{"formula": "C10H12ClNO3S", "sg": "P-1", "xc": "r2SCAN+rVV10", "N 2p PDOS per atom integrated over occupied states": 4.0, "occupied N 2p band center relative to the valence band maximum [eV]": -5.41, "S 3p PDOS per atom integrated over occupied states": 1.6, "occupied S 3p band center relative to the valence band maximum [eV]": -7.43, "Cl 3p PDOS per atom integrated over occupied states": 5.0, "occupied Cl 3p band center relative to the valence band maximum [eV]": -2.71}
{"formula": "Pr5Si2O8(SeO3)3F", "sg": "P-1", "xc": "r2SCAN meta-GGA", "O 2p PDOS per atom integrated over occupied states": 4.9, "occupied O 2p band center relative to the valence band maximum [eV]": -2.31, "F 2p PDOS per atom integrated over occupied states": 5.5, "occupied F 2p band center relative to the valence band maximum [eV]": -3.88}
{"formula": "Rb2AuVS4 (rubidium gold vanadium sulfide)", "sg": "Fddd", "xc": "r2SCAN+rVV10", "S 3p PDOS per atom integrated over occupied states": 4.7, "occupied S 3p band center relative to the valence band maximum [eV]": -2.83}
{"formula": "C10H8CoN2S2", "sg": "C2/c", "xc": "r2SCAN+rVV10", "N 2p PDOS per atom integrated over occupied states": 3.4, "occupied N 2p band center relative to the valence band maximum [eV]": -5.48, "H 1s PDOS per atom integrated over occupied states": 0.7, "occupied H 1s band center relative to the valence band maximum [eV]": -6.74, "Co 3d PDOS per atom integrated over occupied states": 7.4, "occupied Co 3d band center relative to the valence band maximum [eV]": -2.11}
{"formula": "K2TiHF7", "sg": "P21/m", "xc": "r2SCAN meta-GGA", "F 2p PDOS per atom integrated over occupied states": 5.6, "occupied F 2p band center relative to the valence band maximum [eV]": -1.19}
{"formula": "intermetallic NiPt3Al2", "sg": "Cmmm", "xc": "r2SCAN meta-GGA", "Ni 3d PDOS per atom integrated over occupied states": 8.9, "normalized first moment of the occupied Ni 3d projected density of states about EF [eV]": -1.41, "Pt 5d PDOS per atom integrated over occupied states": 9.0, "normalized first moment of the occupied Pt 5d projected density of states about EF [eV]": -4.15, "Al 3p PDOS per atom integrated over occupied states": 2.2, "normalized first moment of the occupied Al 3p projected density of states about EF [eV]": -5.07}
{"formula": "intermetallic URhGa", "sg": "P-62m", "xc": "r2SCAN meta-GGA", "Ga 4s PDOS per atom integrated over occupied states": 1.0, "normalized first moment of the occupied Ga 4s projected density of states about EF [eV]": -6.57, "Ga 4p PDOS per atom integrated over occupied states": 1.9, "normalized first moment of the occupied Ga 4p projected density of states about EF [eV]": -2.73}
{"formula": "SrAu2Si (strontium gold silicide)", "sg": "Cmcm", "xc": "r2SCAN meta-GGA", "Au 5d PDOS per atom integrated over occupied states": 9.7, "normalized first moment of the occupied Au 5d projected density of states about EF [eV]": -4.94, "Si 3p PDOS per atom integrated over occupied states": 3.3, "normalized first moment of the occupied Si 3p projected density of states about EF [eV]": -3.57}